First-principles data

LC-ωPBE-D3(BJ)/SMD//B3LYP-D4 gives the aqueous oxidation of the Si-B bond of SiH2(OH)-BH3⁻ (a cluster model of boron-doped silicon) by peracetic acid with HF (3 further explicit waters, etchant at 1 mol/L, its parts already together, one-step oxidation) (remark: this method missed its lab check) a reactant-complex free energy at 25 °C, referenced to the free reactants of 16.8 kJ/mol, a Gibbs energy at 25 °C of the activated complex (forming Si···O and B···O, breaking Si···B and O···O) minus that of the isolated reactants of 120.2 kJ/mol and a Gibbs free energy change from the separated reactants to the product complex at 25 °C of -472.4 kJ/mol.